Simulation summary

H3PO4-mediated Si–O bond cleavage of Si(OH)3-OH in water, associative alternative to the lowest reaction path identified, at 1 M etchant with 3 more explicit waters; LC-ωPBE-D3(BJ)/SMD//B3LYP-D4 (remark: this method missed its lab check); activation free energy at 25 °C (largest rise from the reactants or any earlier minimum) 60.0 kJ mol⁻¹
aqueous cleavage of the Si-N bond of SiCl(OH)2-NHSiH3 (a cluster model of nitride with leftover Cl) by H3PO4, 1 M etchant, 3 more waters treated explicitly, associative channel; ωB97M-V/C-PCM//B3LYP-D4 (remark: this method missed its lab check; ωB97M-V's Si-N barriers are far below those from measured etch rates); activation free energy at 25 °C (largest rise from the reactants or any earlier minimum) 35.1 kJ mol⁻¹; lg(k/s⁻¹) per bond from Eyring theory at 25 °C and c(etchant) = 1 mol/L 6.6
the aqueous oxidation of the Ga-As bond of GaCl2(H2O)-AsH2 (a cluster model of GaAs) by H2O2, 3 further explicit waters, etchant at 1 mol/L, multistep oxidation; ωB97M-V/C-PCM//B3LYP-D4 (remark: this method missed its lab check; B3LYP-D4 and ωB97M-V disagree, so the saddle may be misplaced; probably too high, as this functional overestimates saddles with a long O-O bond; the metal has fewer neighbors than in many solids, so may react far more easily than its film; the metal may hold too few waters; ωB97M-V's barriers on metals are below measured ones); activation free energy at 25 °C (largest rise from the reactants or any earlier minimum) 101.0 kJ mol⁻¹; lg(k/s⁻¹) per bond from Eyring theory at 25 °C and c(etchant) = 1 mol/L -4.9
HF-assisted hydrolysis of the Si–O bond in the SiO2 cluster model Si(OH)2F-OSi(OH)3 in aqueous solution, 1 M etchant, 3 more waters treated explicitly, associative channel; PBE0-D3(BJ)/SMD//B3LYP-D4 (remark: this method missed its lab check); activation free energy at 25 °C (largest rise from the reactants or any earlier minimum) 78.1 kJ mol⁻¹; lg(k/s⁻¹) per bond from Eyring theory at 25 °C and c(etchant) = 1 mol/L -0.9
Si–Si oxidation by HO2⁻(aq) in silicon modeled as the SiH2(OH)-Si(OH)3 cluster, alternative path (not the lowest found) via multi-step oxidation, 3 extra explicit waters, 1 M etchant; ωB97M-V/SMD//B3LYP-D4 (remark: this method missed its lab check); activation free energy at 25 °C (largest rise from the reactants or any earlier minimum) 41.7 kJ mol⁻¹
aqueous-phase reaction of HF with SiH2(OSiH3)–OSiH3 (hydrogen silsesquioxane cluster model) that breaks the Si–O bond, 1 M etchant, 3 more waters treated explicitly, associative channel; r²SCAN-D4/SMD//B3LYP-D4 (remark: this method missed its lab check); activation free energy at 25 °C (largest rise from the reactants or any earlier minimum) 42.1 kJ mol⁻¹; lg(k/s⁻¹) per bond from Eyring theory at 25 °C and c(etchant) = 1 mol/L 5.4
the aqueous cleavage of the Si-C bond of SiF3-CH3 (a cluster model of a low-k organosilicate) by OH⁻, 4 further explicit waters, etchant at 1 mol/L, associative path; ωB97M-V/SMD//B3LYP-D4 (remark: this method missed its lab check); activation free energy at 25 °C (largest rise from the reactants or any earlier minimum) 136.9 kJ mol⁻¹; lg(k/s⁻¹) per bond from Eyring theory at 25 °C and c(etchant) = 1 mol/L -11.2; common logarithm of the per-bond second-order rate constant k2 in L mol⁻¹ s⁻¹ (Eyring theory, 25 °C, infinite dilution) -3.3
the aqueous cleavage of the Si-O bond of Si(OSiH3)3-OH (a cluster model of SiO2) by OH⁻, 3 further explicit waters, etchant at 1 mol/L, associative path; ωB97M-V/C-PCM//B3LYP-D4 (remark: this method missed its lab check); activation free energy at 25 °C (largest rise from the reactants or any earlier minimum) 62.9 kJ mol⁻¹; lg(k/s⁻¹) per bond from Eyring theory at 25 °C and c(etchant) = 1 mol/L 1.8
the aqueous oxidation of the Si-H bond of Si(OSiH3)(SiH3)(OH)-H (a cluster model of silicon with oxygen) by peracetic acid, 3 further explicit waters, etchant at 1 mol/L, multistep oxidation; r²SCAN-D4/SMD//B3LYP-D4 (remark: this method missed its lab check); activation free energy at 25 °C (largest rise from the reactants or any earlier minimum) 49.2 kJ mol⁻¹; lg(k/s⁻¹) per bond from Eyring theory at 25 °C and c(etchant) = 1 mol/L 4.2
Si-N bond-breaking reaction in wet etching of silicon nitride by aqueous F⁻ (cluster model Si(NHSiH3)2F-NHSiH3), 1 M etchant, 3 more waters treated explicitly, associative channel; ωB97M-V/C-PCM//B3LYP-D4 (remark: this method missed its lab check; ωB97M-V's Si-N barriers are far below those from measured etch rates); activation free energy at 25 °C (largest rise from the reactants or any earlier minimum) 77.1 kJ mol⁻¹; lg(k/s⁻¹) per bond from Eyring theory at 25 °C and c(etchant) = 1 mol/L -0.7
aqueous cleavage of the Si-C bond of Si(OH)3-CH2OH (a cluster model of a low-k film, as made or after a plasma) by water, pure water, 3 explicit water molecules added, via the associative pathway; ωB97M-V/SMD//B3LYP-D4 (remark: this method missed its lab check); activation free energy at 25 °C (largest rise from the reactants or any earlier minimum) 169.2 kJ mol⁻¹; log10 k (Eyring, per bond, k in s⁻¹, 25 °C, pure water) -16.8
the aqueous oxidation of the Si-As bond of SiH2(OH)-AsH2 (a cluster model of arsenic-doped silicon) by HO2⁻, 3 further explicit waters, etchant at 1 mol/L, multistep oxidation; ωB97M-V/C-PCM//B3LYP-D4 (remark: this method missed its lab check); activation free energy at 25 °C (largest rise from the reactants or any earlier minimum) 34.4 kJ mol⁻¹; lg(k/s⁻¹) per bond from Eyring theory at 25 °C and c(etchant) = 1 mol/L 6.8
the aqueous cleavage of the Si-N bond of Si(OSiH3)3-NHSiH3 (a cluster model of silicon oxynitride) by HF, 3 further explicit waters, etchant at 1 mol/L, an alternative to the lowest path found, associative path; LC-ωPBE-D3(BJ)/SMD//B3LYP-D4 (remark: this method missed its lab check; ωB97M-V's Si-N barriers are far below those from measured etch rates); activation free energy at 25 °C (largest rise from the reactants or any earlier minimum) 64.0 kJ mol⁻¹
aqueous Si-Si hydrolysis in SiGe modeled as the SiH2(OH)-Si(SiH3)(GeH3)2 cluster, 3 additional explicit water molecules, pure water, direct pathway without an adduct; ωB97M-V/SMD//B3LYP-D4 (remark: this method missed its lab check); activation free energy at 25 °C (largest rise from the reactants or any earlier minimum) 83.2 kJ mol⁻¹; log10 k (Eyring, per bond, k in s⁻¹, 25 °C, pure water) -1.8
breaking in water of the silicon–oxygen bond of Si(OH)F2-OSiH3, a cluster mimicking SiO2, by NH2OH binding through its own oxygen, associative alternative to the lowest reaction path identified, at 1 M etchant with 3 more explicit waters; ωB97M-V/SMD//B3LYP-D4 (remark: this method missed its lab check); activation free energy at 25 °C (largest rise from the reactants or any earlier minimum) 72.0 kJ mol⁻¹
In–N bond cleavage in [In(OH)3–NH2]⁻ (a cluster model of InN in alkaline solution) by aqueous OH⁻, 3 additional explicit water molecules, 1 M etchant, hydrolysis; PBE0-D3(BJ)/SMD//B3LYP-D4 (remark: this method missed its lab check; continuum solvation is poor at so high a charge; the metal has fewer neighbors than in many solids, so may react far more easily than its film; the metal may hold too few waters; ωB97M-V's barriers on metals are below measured ones); activation free energy at 25 °C (largest rise from the reactants or any earlier minimum) 19.7 kJ mol⁻¹; lg(k/s⁻¹) per bond from Eyring theory at 25 °C and c(etchant) = 1 mol/L 9.3
HF-promoted hydrolytic cleavage of the B–F bond in the [B(OH)F2-F]⁻ anion in water, reactants plus 3 explicit H2O, etchant conc. 1 M, dissociative mechanism; ωB97M-V/SMD//B3LYP-D4 (remark: this method missed its lab check; rough, as its top isn't a saddle); activation free energy at 25 °C (largest rise from the reactants or any earlier minimum) 84.1 kJ mol⁻¹; lg(k/s⁻¹) per bond from Eyring theory at 25 °C and c(etchant) = 1 mol/L -1.9; common logarithm of the per-bond second-order rate constant k2 in L mol⁻¹ s⁻¹ (Eyring theory, 25 °C, infinite dilution) -1.9
the aqueous oxidation of the Ge-Si bond of Ge(SiH3)(OH)2-SiH3 (a cluster model of SiGe) by HO2⁻, 3 further explicit waters, etchant at 1 mol/L, an alternative to the lowest path found, multistep oxidation; PBE0-D3(BJ)/SMD//B3LYP-D4 (remark: this method missed its lab check; ωB97M-V's barriers for Ge and SiGe are far above those from measured etch rates); activation free energy at 25 °C (largest rise from the reactants or any earlier minimum) 22.7 kJ mol⁻¹
aqueous hydrolysis of the Si–O bond in the Ti silicate model cluster Si(OH)3-OTi(OH)3 with the assistance of H3PO4, associative alternative to the lowest reaction path identified, at 1 M etchant with 3 more explicit waters; ωB97M-V/C-PCM//B3LYP-D4 (remark: this method missed its lab check; the metal has fewer neighbors than in many solids, so may react far more easily than its film; the metal may hold too few waters; forms with a further bridge, which can be much lower, were left out); activation free energy at 25 °C (largest rise from the reactants or any earlier minimum) 99.6 kJ mol⁻¹
F⁻-induced Ge–O bond scission of Ge(OH)3-OH in water, associative alternative to the lowest reaction path identified, at 1 M etchant with 3 more explicit waters; ωB97M-V/C-PCM//B3LYP-D4 (remark: this method missed its lab check); activation free energy at 25 °C (largest rise from the reactants or any earlier minimum) 55.6 kJ mol⁻¹
aqueous oxidation of the Si-Sb bond of SiH2(OH)-SbH2 (a cluster model of antimony-doped silicon) by HO2⁻, explicit solvation by 3 extra waters, 1 molar etchant, oxidation in more than one elementary step; ωB97M-V/SMD//B3LYP-D4 (remark: this method missed its lab check); activation free energy at 25 °C (largest rise from the reactants or any earlier minimum) 32.3 kJ mol⁻¹; lg(k/s⁻¹) per bond from Eyring theory at 25 °C and c(etchant) = 1 mol/L 7.1; common logarithm of the per-bond second-order rate constant k2 in L mol⁻¹ s⁻¹ (Eyring theory, 25 °C, infinite dilution) 8.9
Si(OH)2F-OSi(OH)3 + NH4⁺/F⁻ (aqueous Si–O cleavage, SiO2 cluster model), explicit solvation by 3 extra waters, 1 molar etchant in preassociated form, associative channel; r²SCAN-D4/SMD//B3LYP-D4 (remark: this method missed its lab check); activation free energy at 25 °C (largest rise from the reactants or any earlier minimum) 57.8 kJ mol⁻¹; log10 k (Eyring, per bond, k in s⁻¹, 25 °C, 1 M preassociated etchant) 2.7
Si-H oxidation of SiH2F-H by CH3COOOH(aq), explicit solvation by 3 extra waters, 1 molar etchant, oxidation in more than one elementary step; r²SCAN-D4/SMD//B3LYP-D4 (remark: this method missed its lab check); activation free energy at 25 °C (largest rise from the reactants or any earlier minimum) 40.6 kJ mol⁻¹; lg(k/s⁻¹) per bond from Eyring theory at 25 °C and c(etchant) = 1 mol/L 5.7
Si-Si bond scission by OH⁻(aq) across the SiH-Si dimer of the H-passivated Si9 cage cut from Si(100) to model silicon, 3 additional explicit water molecules, 1 M etchant, direct pathway without an adduct, not the lowest path found; PBE0-D3(BJ)/SMD//B3LYP-D4 (remark: this method missed its lab check); activation free energy at 25 °C (largest rise from the reactants or any earlier minimum) 62.2 kJ mol⁻¹
aqueous cleavage of the Si-O bond of Si(OH)-O at a corner of the cage Si4O6, whose other corners bear H (a cluster model of SiO2) by F⁻, 1 M etchant, 3 more waters treated explicitly, associative channel; r²SCAN-D4/SMD//B3LYP-D4 (remark: this method missed its lab check); activation free energy at 25 °C (largest rise from the reactants or any earlier minimum) 27.8 kJ mol⁻¹; lg(k/s⁻¹) per bond from Eyring theory at 25 °C and c(etchant) = 1 mol/L 7.9
Si-O bond breaking in silicon oxynitride (modeled by the cluster Si(NHSiH3)2(OH)-OSiH3) by H2O with assistance from H3PO4 in aqueous solution, 1 M etchant, 3 more waters treated explicitly, associative channel; LC-ωPBE-D3(BJ)/SMD//B3LYP-D4 (remark: this method missed its lab check); activation free energy at 25 °C (largest rise from the reactants or any earlier minimum) 65.8 kJ mol⁻¹; lg(k/s⁻¹) per bond from Eyring theory at 25 °C and c(etchant) = 1 mol/L 1.3
Si–O bond cleavage in Si(OH)3-OGe(OH)3 (a cluster model of SiGe oxide) by aqueous OH⁻, 1 M etchant, 3 more waters treated explicitly, associative channel; PBE0-D3(BJ)/SMD//B3LYP-D4 (remark: this method missed its lab check); activation free energy at 25 °C (largest rise from the reactants or any earlier minimum) 52.9 kJ mol⁻¹; lg(k/s⁻¹) per bond from Eyring theory at 25 °C and c(etchant) = 1 mol/L 3.5
the aqueous cleavage of the Ti-O bond of Ti(OH)2F-OTi(OH)3 (a cluster model of TiO2) by H3PO4, 3 further explicit waters, etchant at 1 mol/L, a path on which the metal first binds the new group; PBE0-D3(BJ)/SMD//B3LYP-D4 (remark: this method missed its lab check; rough, as its top isn't a saddle; the metal has fewer neighbors than in many solids, so may react far more easily than its film; the metal may hold too few waters; ωB97M-V's barriers on metals are below measured ones; forms with a further bridge, which can be much lower, were left out); effective activation Gibbs energy at 25 °C (maximum rise above the lowest preceding minimum, reactants and off-path minima included) 47.7 kJ mol⁻¹; lg(k/s⁻¹) per bond from Eyring theory at 25 °C and c(etchant) = 1 mol/L 4.4
the aqueous cleavage of the Si-O bond of Si(NH2)3-OSiH3 (a cluster model of silicon oxynitride) by HF2⁻, 3 further explicit waters, etchant at 1 mol/L, associative path; r²SCAN-D4/SMD//B3LYP-D4 (remark: this method missed its lab check; probably overstates the barrier, as another protonated group would leave first); activation free energy at 25 °C (largest rise from the reactants or any earlier minimum) 81.5 kJ mol⁻¹; lg(k/s⁻¹) per bond from Eyring theory at 25 °C and c(etchant) = 1 mol/L -1.5
aqueous oxidation of the Si-Si bond of SiF-Si across the dimer of a nine-atom cage cut from Si(100) and capped with H (a cluster model of silicon) by H2O2, explicit solvation by 3 extra waters, 1 molar etchant, oxidation in more than one elementary step; r²SCAN-D4/SMD//B3LYP-D4 (remark: this method missed its lab check); activation free energy at 25 °C (largest rise from the reactants or any earlier minimum) 49.9 kJ mol⁻¹; lg(k/s⁻¹) per bond from Eyring theory at 25 °C and c(etchant) = 1 mol/L 4.1
reaction Si(OH)3-SiH3 + H2O (Si-Si cleavage, aqueous, Si cluster model), pure water, 6 explicit water molecules added, via the associative pathway; ωB97M-V/C-PCM//B3LYP-D4 (remark: this method missed its lab check); activation free energy at 25 °C (largest rise from the reactants or any earlier minimum) 95.0 kJ mol⁻¹; log10 k (Eyring, per bond, k in s⁻¹, 25 °C, pure water) -3.8
aqueous cleavage of the Si-H bond of Si(AsH2)(SiH3)(OH)-H (a cluster model of silicon with arsenic) by water, pure water, 3 explicit water molecules added, via the associative pathway; PBE0-D3(BJ)/SMD//B3LYP-D4 (remark: this method missed its lab check); activation free energy at 25 °C (largest rise from the reactants or any earlier minimum) 88.7 kJ mol⁻¹; log10 k (Eyring, per bond, k in s⁻¹, 25 °C, pure water) -2.7